Calculated properties

Q: What does WC give for orthorhombic MoB (+1% biaxial strain in the (010) plane)?
A: The calculated electronic band gap is 0.00 eV.
Experiment gives unstrained MoB (β, Cmcm) a band gap of 0 eV (metallic, no gap).

Q: What does HSE06 give for ordered In0.5Ga0.5S [Pmn21]?
A: The calculated electronic band gap is 2.14 eV.

Q: What does HSE03 give for Cu2Au2Ag [C2/c] (+1.5% biaxial strain in the (001) plane, other dimensions held)?
A: The calculated electronic band gap is 0.00 eV.

Q: What does r2SCAN+D3(BJ) give for α-quartz GeO2 [P3121] (+3% biaxial strain in the (0001) plane)?
A: The calculated electronic band gap is 4.15 eV.
When unstrained GeO2 (hexagonal, quartz type, P3121) is measured, the band gap is 6.6 eV.

Task: estimate the PBE0 result for MgPb2SSe2 [P-3m1].
Answer: calculated electronic band gap 1.59 eV

Task: estimate the HSE06 result for Bi1 Sc1 Se3 [P21/m].
Answer: calculated electronic band gap 1.62 eV

Task: estimate the LDA (VWN) result for Ag2 Al1 Cu1 [P4mm].
Answer: calculated electronic band gap 0.00 eV

Task: estimate the rMS-RPBEl result for Si1 Te2 [Ibam].
Answer: calculated electronic band gap 0.51 eV

Q: What does HSE06 give for Hg2ZnSe3 [P3m1] (at 4 GPa)?
A: The calculated electronic band gap is 0.50 eV.

Q: What does SG4 give for Li1 Sc1 Se4 Zn2 [I-42m] (at 0.5 GPa)?
A: The calculated electronic band gap is 2.10 eV.

Q: What does HSE06 give for Pb2ZnSnSe4 [P2/m] (on the lattice of Pb2CdSnSe4)?
A: The calculated electronic band gap is 0.00 eV.

Q: What does HISS give for Cd2Pb2SnS5 [R3m] (on the lattice of Mg2Pb2SnS5)?
A: The calculated electronic band gap is 1.09 eV.

Task: estimate the r2SCAN+D3(BJ)-ATM result for Cd1 Lu1 O1 P1 [R-3m].
Answer: calculated electronic band gap 0.84 eV

Q: What does HSE06 give for AlB2-type MgB2 [P6/mmm] (-3% uniaxial strain along [11-20])?
A: The calculated electronic band gap is 0.00 eV.
When unstrained MgB2 (P6/mmm) is measured, the band gap is 0 eV (a metal, no gap).

Q: What does r2SCAN+rVV10 give for Co2 P2 Ta1 [P-3m1] (on the lattice of ZrCo2P2)?
A: The calculated electronic band gap is 0.00 eV.

Q: What does PBE0+SOC give for Mg1 O4 Se1 [I-4] (+0.75% biaxial strain in the (001) plane)?
A: The calculated electronic band gap is 7.06 eV.

Task: estimate the r2SCAN+rVV10 result for Ag2 Na2 S4 Ti1 [C222].
Answer: calculated electronic band gap 1.65 eV

Q: What does HSE06 give for V3WSi2 [Fmm2]?
A: The calculated electronic band gap is 0.00 eV.

Q: What does r²SCAN give for O6 Sb1 Sc1 Zn2 [R3] (+3.6% uniaxial strain along [0001])?
A: The calculated electronic band gap is 3.18 eV.

Q: What does r²SCAN give for ordered Hf0.75Zr0.25H2 [I4/mmm]?
A: The calculated electronic band gap is 0.00 eV.

Q: What does HSE06 give for Cs1 Pb2 Rb1 S1 Te2 [Cm] (+3.6% shear strain between [001] and [010])?
A: The calculated electronic band gap is 1.35 eV.

Q: What does LDA give for Br1 Cd4 I1 N2 [R-3m] (on the lattice of Ca4N2BrI)?
A: The calculated electronic band gap is 0.00 eV.

Q: What does r2SCAN+rVV10 give for Cr1 Pd1 Pt2 [P4/mmm]?
A: The calculated electronic band gap is 0.00 eV.

Task: estimate the HSE06+D3(BJ) result for Al2 O11 Si1 Sn3 [P1].
Answer: calculated electronic band gap 3.09 eV